Simulation summary

Formula & Space group & Case & Functional & Remark & Result & observed \\
\hline
HfMnAl & Amm2 & - & DFT (r2SCAN) & - & volume per atom 17 Å^3/atom & - \\
Co3Al2Sn2 & Immm & - & DFT (r2SCAN) & - & bulk elastic modulus 142 GPa & - \\
Lu$_6$Ge$_4$O$_{17}$ & P2/c & - & DFT (r2SCAN) & - & heat of formation -3.0 eV per atom & - \\
wolframite-type MoNiO$_4$ & P2/c & - & derived from the RPA on the spins' coupling (on r2SCAN+U's orbitals) & - & absolute RPA energy difference between the ferromagnetic state and the lowest-energy competing magnetic order 10 meV per magnetic atom & - \\
calcium niobium oxide Ca$_2$Nb$_2$O$_7$ & Cmcm & (010) face & DFT (r2SCAN) & - & ionization energy 5.9 eV & - \\
Ba$_2$P$_7$Cl & P2$_1$/m & - & DFT (r2SCAN) & - & mass density 3.38 g cm⁻³; energy relative to competing phases -9 meV per atom; cohesion energy 3.89 eV per atom & - \\
ErMoB₄ & Pbam, No. 55 & - & DFT (r2SCAN) & - & heat of formation -0.7 eV per atom & - \\
CaNiIn5 & P4/mmm & - & revTPSS & - & mass density 7.26 g cm⁻³; N(E$_F$) 0.37 per eV per atom & - \\
KSi$_3$As$_3$ & Pbam & - & a photovoltaic cell's simulation (drift-diffusion, with HSE06's gap and AMSET on r2SCAN's bands) & - & optical-to-electrical conversion efficiency under 520 nm laser irradiation 33.2 %; FF (laser, λ = 520 nm) 74 %; short-circuit responsivity under a 520 nm laser 313 mA/W; open-circuit voltage (V$_{OC}$) at a laser wavelength of 520 nm 1.43 V & - \\
V$_4$LiO$_5$F$_7$ & P1 & - & derived from the RPA on the spins' coupling (on r2SCAN+U's orbitals) & too small to rank the orders & energy gain of the best antiparallel spin arrangement over parallel alignment in the random phase approximation 1 meV per magnetic atom & - \\
intermetallic HfTi$_2$MnCo$_8$ & R3m & - & DFT (r2SCAN) & - & mass density 8.76 g cm⁻³; energy relative to competing phases 41 meV per atom; cohesion energy 4.97 eV per atom; N(E$_F$) 0.79 per eV per atom & - \\
VCuSb$_2$S$_6$ & P1 & - & hybrid DFT (HSE06) & - & computed min. direct gap 1.01 eV & - \\
orthorhombic Ni$_3$Sb & - & - & PBEsol+DMFT at 600 K with a fixed double counting & - & magnetic-ion share of the DMFT DOS at the gap edge where that share is smaller (0 if gapless or if a wide band sets the gap) 0.00 % & - \\
silver vanadium fluoride Ag$_6$VF$_{12}$ & R$\bar{3}$ & (01$\bar{1}$2) face & DFT (r2SCAN) & - & work function Φ 6.5 eV & - \\
Sc4V2O9 & P-3c1 & - & r2SCAN+U & - & highest magnetic moment on any atom 1.52 μ_B; saturation magnetic polarisation J$_s$ 0.00 T; energy gain of the FM state over the most stable alternative spin configuration -7 meV per magnetic atom & - \\
Gd2Mo3O12 & C2/c & - & r2SCAN+U & - & mass density 5.63 g cm⁻³; energy relative to competing phases -20 meV per atom & Gd2Mo3O12 (phase not stated): density 4.6 g/cm³ \\